Simulation summary

rev-vdW-DF2//r²SCAN+rVV10 run on initially bare Al(111), after adsorbing 10.9 H per nm², removal of one surface atom as AlH3(g), 0.83 nm² cell (remark: not checked against measurements; a rebuilt layer, which a real surface needn't reach; an upper bound) finished: lowest-energy removal cost among the sites examined, any ligands taken off the surface = 1.54 eV
RPBE//r²SCAN+rVV10 run on TiN(111), with a full layer of O in the places of the next N, after adsorbing 19.4 F per nm², removal of one surface atom as TiF3(g), 0.93 nm² supercell (remark: not checked against measurements; a rebuilt layer, which a real surface needn't reach; an upper bound) finished: lowest-energy removal cost among the sites examined, any ligands taken off the surface = 2.19 eV
rev-vdW-DF2//r²SCAN+rVV10 run on initially uncovered monoclinic-phase HfO2 (-111) facet following adsorption of 6.9 HCl per square nanometre, removal of one surface atom as H2O(g), 1.31 nm² supercell (remark: not checked against measurements; a rebuilt layer, which a real surface needn't reach; an upper bound) finished: lowest-energy removal cost among the sites examined, any ligands taken off the surface = 1.25 eV
rev-vdW-DF2//r²SCAN+rVV10 run on partially F-substituted Si(100)-(2×1):Cl (one Cl per dimer atom, 3.4 Cl nm⁻² exchanged for F), removal of one surface atom as SiF(g), 1.18 nm² supercell (remark: not checked against measurements; an upper bound) finished: lowest-energy removal cost among the sites examined, any ligands taken off the surface = 5.58 eV
r²SCAN+rVV10 run on Si0.5Ge0.5(100)-(2×1) surface with one H on each dimer atom, after Cl has replaced 3.3 H per nm², removal of one surface atom as GeCl4(g), 1.23 nm² supercell (remark: not checked against measurements; an upper bound; one random arrangement of the alloy) finished: lowest-energy removal cost among the sites examined, any ligands taken off the surface = 8.05 eV
RPBE//r²SCAN+rVV10 run on initially unpassivated copper (111) surface with fluorine adsorbed to an areal density of 13.7 atoms/nm², removal of one surface atom as CuF2(g), 0.66 nm² supercell (remark: not checked against measurements; a rebuilt layer, which a real surface needn't reach; an upper bound) finished: lowest-energy removal cost among the sites examined, any ligands taken off the surface = 1.84 eV
rev-vdW-DF2//r²SCAN+rVV10 run on O adsorbed on clean Ge(100)-p(2×2) with tilted dimers, 1.6 atoms/nm², removal of one surface atom as GeO(g), 1.28 nm² supercell (remark: not checked against measurements; a rebuilt layer, which a real surface needn't reach; an upper bound) finished: lowest-energy removal cost among the sites examined, any ligands taken off the surface = 2.79 eV
rev-vdW-DF2//r²SCAN+rVV10 run on rearranged OH-terminated amorphous InGaZnO4 after adsorption of 5.2 HCl/nm², removal of one surface atom as H2O(g), 1.16 nm² supercell (remark: not checked against measurements; a rebuilt layer, which a real surface needn't reach; an upper bound; one patch of a glass that a learned potential made) finished: lowest-energy removal cost among the sites examined, any ligands taken off the surface = 0.76 eV
HSE06//r²SCAN+rVV10 run on rearranged form of amorphous Al2O3 with OH, after adsorbing 5.4 HF per nm², removal of one surface atom as AlF3(g), 1.11 nm² cell (remark: not checked against measurements; a rebuilt layer, which a real surface needn't reach; an upper bound; one patch of a glass that a learned potential made) finished: lowest-energy removal cost among the sites examined, any ligands taken off the surface = 3.18 eV
RPBE//r²SCAN+rVV10 run on F adsorbed on clean InP(110), coverage 8.2 nm⁻², removal of one surface atom as InF3(g), 1.47 nm² supercell (remark: not checked against measurements; a rebuilt layer, which a real surface needn't reach; an upper bound) finished: lowest-energy removal cost among the sites examined, any ligands taken off the surface = 2.41 eV